1. a-InGaZnO (In:Ga:Zn = 4:2:3), O atom (bonded to 2 In and 2 Zn at 1.91 to 2.16 Å), quenched sample no. 4, free of defects: r²SCAN (remark: such values missed their lab check; a learned potential made the glass) quadrupole coupling C_Q of ¹⁷O -1.66 MHz, field-gradient asymmetry η 0.56
2. bare Ru(0001) vs. a-SiO2 (4.1 OH/nm²), initial uptake of MoCl5 after the inhibitor butylphosphonic acid (100 Pa; a layer with a one-molecule gap in each cell wherever it stays), 10 Pa precursor partial pressure: transition-state theory on r²SCAN+rVV10 (no better than guessing on published processes) (remark: this method missed its lab check on sticking probabilities; first steps on ideal surfaces, not a film's selectivity; one patch of a glass that a learned potential made; the slab has a lower form; this approach missed its lab check on selectivity) log10 of the uptake rate on Ru(0001) over that on SiO2 (250 °C) 0.9
3. Si30B8O72 model of borosilicate glass with four B for every 15 Si, reaction B-O + HF → B-F + H-O of one molecule with one B-O bond, for one 1.36 Å bond taken as typical, with O (linking 1 B and 1 Si at 125°) displaced from the attacked B (3-fold coordinated by O): r²SCAN+rVV10 (remark: the glass is a bond-switching model; the attacked bond doesn't fully break) computed gap of the cell at Γ (at the transition state) 6.23 eV, computed gap of the cell at Γ (in the product) 6.03 eV
4. a-Si3N4 slab terminated by NH2 (4.3 nm⁻²) and NH (4.3 nm⁻²), reaction N-H* + SiMe3(NEt2) → N-SiMe3* + HNEt2 (SiMe3(NEt2) = (diethylamino)trimethylsilane), lateral cell area 1.16 nm², under 10 Pa of gas: transition-state theory on ωB97M-V//r²SCAN+rVV10 (remark: r2SCAN+rVV10 missed its lab check on sticking probabilities; its edge-sharing tetrahedra may be unusually reactive; one patch of a glass that a learned potential made; the slab has a lower form) Arrhenius activation energy of the reaction from the adsorbed state (250 °C) 1.55 eV, log10 of the rate constant of the reaction from the adsorbed state in s⁻¹ (250 °C) -4.3, log10 of the reverse rate constant in s⁻¹ (250 °C) -6.0, log10 of the reaction probability per collision (250 °C) -14.6
5. amorphous Hf2Si2O5N2, reaction Si-O + HF → Si-F + H-O of one molecule with one Si-O bond, at one 1.63 Å bond picked as typical, with the attacked Si bonded to 1 O and 3 N, and the leaving O to 2 Si at an angle of 132° to the bond: r²SCAN+rVV10 (remark: this method missed its lab check on reaction energies; a learned potential made the glass; the search is unsure in glasses with a metal; the molecule splits at another bond first; the attacked bond doesn't fully break) reaction energy (from the free gas and the empty glass, negative if favourable) 0.10 eV
6. clean NiSi(010) (Pnma setting, b the shortest axis), surface Si atom (bonded to 4 Ni and Si, and to Cl of the adsorbate; 0.1 Å above the adsorbate-free surface's top heavy atom; one of 2 alike) beside reacted Cl2 (split into 2 × Cl (on Si)), adsorption density 0.89 nm⁻²: PBEsol ΔSCF on r²SCAN+rVV10 geometries (remark: its lab check passed, but had no case like this; the thin slab distorts; the surface is metastable, as it has a lower form; other products may be lower) core-level Si 2p3/2 binding energy (from the Fermi level, calibrated to one measured line) 100.00 eV, core-level Si 2p3/2 binding-energy shift (relative to the substrate's own line) 0.23 eV
7. 2H-molybdenum disulfide in P63/mmc, Ti-for-Mo substitution, μ_i = μ_i(pure element) for every species: HSE (remark: not converged with the cell's size; a hybrid suits this metal reservoir poorly; not checked against measurements) formation energy with Fermi level at valence band top (charge 0) -0.41 eV
8. single Co adatom on bare α-quartz SiO2(0001), closed by siloxane bridges: rev-vdW-DF2 (remark: the same calculation in r2SCAN+rVV10 missed its lab check on barriers; the search for paths was incomplete; a saddle lies slightly off the traced path) hopping diffusion barrier in the second easiest direction 0.082 eV
9. unsupported 12-cation-layer Hf0.5Zr0.5O2 (101) slab cleaved from the monoclinic P21/c phase, bare, with alternating planes of hafnium and zirconium: one-shot HSE06 on r²SCAN+rVV10 orbitals and geometries (remark: this method missed its lab check; the k-mesh can miss a band edge) ionisation energy (from the bulk band edge, mean of both faces) 6.92 eV
10. gaseous FeO, name: iron monoxide: ωB97X-D3(BJ) zero-point energy 0.059 eV, harmonic wavenumber 946 cm-1
11. low-density amorphous InGaZnO4 (5.53 g/cm³), In atom (neighbours O at 2.08, 2.15, 2.25 and 2.30 Å; nearest metal Zn at 2.91 Å; 3.59 Å from the defect) with the most spin in its sphere at an O vacancy holding one H (charge 0; as H on metal; the missing O was bonded to 2 In and 1 Ga; nearest metals Ga at 1.7 Å, In at 2.6 Å, Ga at 2.9 Å, Zn at 3.2 Å and Ga at 3.5 Å): r²SCAN (remark: not checked against measurements; a learned potential made the glass; it may ionize in a larger cell; this method's Ga and In couplings were 30 to 70% too small in two measured radicals; the isotropic part lacks core polarization; this form is never the stable one in HSE06) isotropic ¹¹⁵In hyperfine coupling 4630 MHz, principal ¹¹⁵In hyperfine value (smallest in size) 4581 MHz, principal ¹¹⁵In hyperfine value (middle in size) 4584 MHz, principal ¹¹⁵In hyperfine value (largest in size) 4725 MHz
12. nickel disilicide(110), fluorite structure, unreconstructed, terrace ending in a whole Si-Ni-Si layer, vicinal to (111), third lowest-energy edge termination in PBEsol at midway chemical potentials, whose least coordinated atom is Si with 3 neighbours, with 1 more Si atom per period than the crystal and its terraces would have: LDA on rescaled PBEsol geometries (remark: not checked against measurements) work function 5.04 eV
13. amorphous HfO2 surface at a coverage of 6.7 OH per nm², C atom (bonded to 2 H, C and Ga; one of 3 alike) of intact adsorbed GaEt3, adsorption density 0.84 nm⁻²: PBEsol ΔSCF on r²SCAN+rVV10 geometries (remark: its lab check passed, but had no case like this; one small patch, and a learned potential made the glass) core-level C 1s binding energy (from the vacuum level of the adsorbate-free surface, calibrated to one measured line) 287.56 eV
14. bare TaC(100), surface C atom (bonded to 5 Ta; level with the surface's top heavy atom; one of 13 alike): PBEsol ΔSCF on r²SCAN+rVV10 geometries (remark: its lab check passed, but had no case like this) core-level C 1s binding energy (from the Fermi level, calibrated to one measured line) 283.15 eV, core-level C 1s binding-energy shift (relative to the substrate's own line) -0.27 eV
15. the aqueous oxidation of the Ge-Si bond of Ge(SiH3)(OH)2-SiH3 (a cluster model of SiGe) by HO2⁻, 3 further explicit waters, etchant at 1 mol/L, multistep oxidation: ωB97M-V/C-PCM//B3LYP-D4 (remark: this method missed its lab check) Gibbs energy of the reactant complex relative to the separated reactants (25 °C) 12.3 kJ/mol, Gibbs energy of the first intermediate relative to the separated reactants (adduct, 25 °C) -0.1 kJ/mol, Gibbs energy of the second transition state relative to the separated reactants (Si-O forms and Ge-O breaks, 25 °C) 16.4 kJ/mol, Gibbs energy of the second intermediate relative to the separated reactants (with the bond whole, 25 °C) -5.7 kJ/mol, Gibbs energy of the third transition state relative to the separated reactants (Ge-Si breaks, 25 °C) -0.1 kJ/mol, Gibbs energy of the third intermediate relative to the separated reactants (with the bond broken and nothing in its place, 25 °C) -32.8 kJ/mol
16. Al(111) at a terrace loading of 3.6 F/nm², etch step *AlF + *F → AlF2(g) (the Al is an adatom, and takes F from the terrace), lateral cell area of 1.10 nm²: rev-vdW-DF2//r²SCAN+rVV10 (remark: not checked against measurements; a lower path may exist; the open-shell product is less sure; the saddle may be that of another motion) overall barrier (largest rise from any state to a later one, desorption included) 2.11 eV
17. single Ru adatom on one layer of pseudomorphic Ag on Mo(110): GGA-PBEsol (remark: not checked against measurements; the clean slab's structure differs between functionals; the added element's arrangement is assumed) hopping diffusion barrier in the easiest direction 0.377 eV, barrier for exchange with a surface atom 0.841 eV
18. amorphous In-Ga oxide (In:Ga = 3:1), O atom (neighbours Ga at 1.89 Å (which has 3 O), In at 2.21 Å (5 O), In at 2.29 Å (6 O), In at 2.37 Å (6 O); 2.66 Å from the defect) at an O vacancy (charge +1; the missing O was bonded to 3 In and 1 Ga; nearest metals Ga at 1.9 Å, In at 2.1 Å, In at 2.4 Å, In at 2.5 Å and In at 3.7 Å): HSE06 on r²SCAN geometries (remark: a learned potential made the glass; this form is never the stable one in HSE06) net s spin on the atom (in its PAW sphere) 0.007 electrons, net p spin on the atom (in its PAW sphere) 0.055 electrons
19. formation of N(CH3)2* and SiI* from SiIN(CH3)2* on (021)-oriented C49-TiSi2 with silicon termination (axis convention a < c < b): harmonic transition-state theory on RPBE//rev-vdW-DF2 log10 of the forward rate constant in s⁻¹ (200 °C) 11.3, log10 of the forward rate constant in s⁻¹ (300 °C) 11.7, log10 of the forward rate constant in s⁻¹ (400 °C) 11.9, log10 of the backward rate constant in s⁻¹ (300 °C, per site at unit coverages) 8.5
20. reaction (Cp)* → CHCHCHCHCH* on Co/Si-terminated CoSi(100): RPBE//rev-vdW-DF2 (remark: the barrier may be too low, as DFT didn't follow the whole path) activation barrier from the adsorbed reactant 1.15 eV
21. the gas-phase dissociation HfClBr2⁺ → HfBr2⁺ + Cl: ωB97M-V//ωB97X-D3(BJ) (remark: not checked against measurements) dissociation energy at 0 K 4.95 eV
22. diamond-cubic germanium in Fd-3m, interstitial F atom adjacent to a substitutional Si dopant, at the measured lattice, charge -1, atom: Ge with 1 Si at 2.41 Å, 3 Ge at 2.43 to 2.48 Å and 1 F at 2.74 Å, 2.4 Å from the defect: r²SCAN ΔSCF (remark: such values missed their lab check; one k-point can split like atoms by about 0.3 eV) core-level Ge 2p binding-energy shift (relative to the perfect crystal) -0.41 eV, initial-state part of the Ge 2p shift (relative to the perfect crystal) -0.40 eV, final-state (screening) part of the Ge 2p shift (relative to the perfect crystal) -0.01 eV
23. otherwise Br-passivated Si(001)-2×1 surface, reaction PH3(g) → PH2* + H* (dissociative adsorption) at the two atoms of one dimer (bare Si and bare Si), 2.36 nm² slab cell: transition-state theory on HSE06-D3(BJ)//r²SCAN+rVV10 with a ωB97M-V cluster correction (remark: r2SCAN+rVV10 missed its lab check on barriers) log10 of the rate constant of crossing the barrier in s⁻¹ (from the adsorbed state, 1000 °C) 9.1
24. Si-Si bond cleavage in SiH2(OH)-SiF3 (a cluster model of silicon) by OH⁻ in aqueous solution, 3 additional explicit H₂O, etchant at 1 mol L⁻¹, alternative pathway (direct, no adduct) rather than the lowest found: PBE0-D3(BJ)/SMD//B3LYP-D4 (remark: this method missed its lab check) Gibbs energy barrier at 25 °C (largest rise from the reactants or any minimum reached first) 52.0 kJ/mol